Simulation summary

compound  symmetry  system  method  remark  result
kotulskite (PdTe)  -  relaxed using the r2SCAN functional  DFT-r2SCAN  -  ballistic conductance per area (across the (0001) plane) 0.897 ×10¹⁵ S/m²; ballistic conductance per area (across the (10-10) plane) 0.587 ×10¹⁵ S/m²; ballistic conductance per area (across the (11-20) plane) 0.613 ×10¹⁵ S/m²; ballistic conductance per area (across the (10-11) plane) 0.665 ×10¹⁵ S/m²
fivefold-coordinated site on ScF₃(100)  -  reaction Sc(HCOO)3* → Sc vacancy + Sc(HCOO)3(g) at a top Sc atom (originally bonded to 5 F), 1.62 nm^2 surface supercell  r2SCAN+rVV10  not checked against measurements; a state may be metastable; the vacancy's form may be peculiar to r2SCAN+rVV10  desorption energy of the etch product 5.85 eV
gas-phase reaction HF + cyclo[OSiH2OSiH2OSiH2OSiH2] → HOSiH2OSiH2OSiH2OSiH2F  -  second reactant: a molecular model of a siloxane ring of four Si; surface modeled: silica  transition-state theory with Eckart tunneling on PBE0-D3(BJ)//ωB97X-D3(BJ)  not checked against measurements  log10 of the rate constant in cm³ molecule⁻¹ s⁻¹ (100 °C, high-pressure limit) -22.4; log10 of the rate constant in cm³ molecule⁻¹ s⁻¹ (200 °C, high-pressure limit) -20.4; log10 of the rate constant in cm³ molecule⁻¹ s⁻¹ (300 °C, high-pressure limit) -19.1; log10 of the rate constant in cm³ molecule⁻¹ s⁻¹ (400 °C, high-pressure limit) -18.1
slab model of the monoclinic ZrO₂ (010) surface (P21/c, free-standing, 6 cation layers)  -  adsorbate density 1 HCl/27 Å² on each face  r2SCAN+rVV10  not checked against measurements  change from the bulk in the spacing between cation layers 1 and 2 (counted from the surface, mean of both faces) 0.0 %; change from the bulk in the spacing between cation layers 2 and 3 (counted from the surface, mean of both faces) 0.4 %; change from the bulk in the spacing between cation layers 3 and 4 (counted from the surface, mean of both faces) -0.2 %
one H sitting in an O vacancy of amorphous Ga-Zn oxide having Ga:Zn = 5:1  -  charge state 0, H bonded to two Ga atoms (1.59 and 1.90 Å), closest O 2.58 Å away from H  DFT-r2SCAN  a learned potential made the glass  Bader charge of H -0.45 e
trigonal YOF  -  zinc interstitial defect (Znᵢ)  DFT-HSE06  a lower state may be missing; the host's gap may be too narrow; this method missed its lab check  transition level above valence band (+2/0) 4.61 eV; transition level below conduction band (+2/0) 2.02 eV
8-formula-unit perovskite SrTiO₃ cell containing 1 Al in place of Ti and 1 H on interstitial sites  -  zero-stress geometry in P1, lowest-energy atomic arrangement found, axes chosen so that a_pc ≤ b_pc ≤ c_pc  PBEsol on r2SCAN+rVV10 geometries  not checked against measurements  mean Born effective charge of H along a 0.64 e; mean Born effective charge of H along b 0.81 e; mean Born effective charge of H along c 0.37 e
Al₃Pd₅  No. 55  -  rev-vdW-DF2  -  highest phonon frequency, without LO-TO splitting 336 cm-1; zero-point energy 0.033 eV/atom; vibrational entropy at 298 K per mole of formula units 263.7 J/(mol K)
AlAu  No. 11  vacancy-mediated Au self-diffusion jump, migration between crystallographically equivalent 2e Au sites (shortest contact 2.59 Å, to Al), jump length 2.93 Å, jump vector [-0.38, -0.5, -0.01] in units of the cell vectors, β = 92° setting  PBEsol + a wind-force scattering model  the same calculation in r2SCAN missed its lab check  electron-wind coefficient K, the wind's effective charge times the resistivity (negative if pushed along the electron flow) (current along the jump) -205 μΩ cm
clean Ir(111)  -  C atom (bonded to 2 H, O and C) of intact adsorbed EtOH, adsorption density 0.98 nm⁻²  r2SCAN ΔSCF on r2SCAN+rVV10 geometries  -  core-level C 1s binding energy (from the Fermi level, calibrated to one measured line) 286.02 eV
conversion of Ru(CH₃CH(CH₂)CH₃)F₄ to Ru(CH₃C(CH₂)CH₃)F₄ + H (all species adsorbed) on the Al termination of RuAl(100)  -  -  r2SCAN+rVV10//rev-vdW-DF2  this method puts whole depositions too far uphill  reaction energy (each species adsorbed separately) -0.24 eV
zb-Al₀.₇₅Sc₀.₂₅N:Lu with Lu on 12.5% of cation sites  -  zero stress, one Al₃₀Sc₁₂Lu₆N₄₈ special quasirandom structure (SQS)  DFT (LDA)  not checked against measurements  energy relative to the wurtzite phase 120.5 meV per formula unit